First-principles data

With DFT-PBEsol, we obtain for ReFe4Co4Ni (space group P4mm, No. 99) a magnetization M of 1.72 Bohr magnetons per atom.

With mBJ, we obtain for ordered Sn0.75Ge0.25Te (space group P2/c, No. 13) (-1.5% uniaxial strain parallel to [001]) an optical absorption threshold at 10 per micron of 0.844 eV, an optical reflectance for 589 nm light of 71.20 %, an index of refraction at 589 nm of 3.420, an Im(ñ) at 589 nm of 5.289, an index of refraction at 193 nm of 1.400 and an Im(ñ) at 193 nm of 1.801.